[DD-r2SCAN] alpha-aluminum oxide, Y–Ga defect pair (Y_Al–Ga_Al), minimum-energy configuration at every charge state (remark: its two charges lie on unlike sites or axes; not checked against measurements): ε(0/1+) − Ev = 1.45 eV, pressure derivative of the (+1/0) level position above the valence-band maximum = -6 meV/GPa, d(EC − ET)/dp, +1/0 level = 56 meV/GPa
[r²SCAN] P-for-Si substitution at the CSL interface of tetragonal MoSi2(110) and WC-type TaN(0001) (Ta-terminated), one solute atom per 0.71 nm², with TaN strained 2.8% and 2.5% to fit a 4:9 surface-cell match at 0.1° rotation (remark: not checked against measurements; an idealized interface, with no sites tried inside the TaN; the host has moments that may be an artifact; the conductor would break within itself first): bulk-to-surface segregation energy (substitutional in MoSi2 to the TaN fracture face, negative when the surface is preferred) = -1.99 eV
[r2SCAN on r2SCAN+rVV10 geometries] substrate-free (100) film of beta-Ga2O3 (C2/m) made up of 6 cationic layers, indexed on a 12.2 × 3.0 × 5.8 Å cell, 2×1 cell, bare, doped with 1 Mg for Ga and 1 interstitial H per 35 Å² cell, dopants in the outermost cation layer (remark: the same calculation in r2SCAN+rVV10 missed its lab check): segregation energy relative to the film midplane, with E_seg < 0 meaning segregation is favourable = -0.407 eV per Mg
[rev-vdW-DF2//r2SCAN+rVV10] clean GaAs(111)A-2×2, reaction Ga(C2H5)3(g) → Ga(C2H5)2* + C2H5* (dissociative adsorption; Ga(C2H5)2 goes to the As atom and C2H5 to the Ga atom) at two bonded surface atoms (bare Ga and bare As), 1.66 nm² cell (remark: r2SCAN+rVV10 missed its lab check on barriers): activation barrier from the adsorbed state = 0.16 eV, TS energy vs. separated reactants = -0.59 eV, Ea,rev = 0.61 eV, energetic span of the reaction path (largest rise from any state to a later one) = 0.16 eV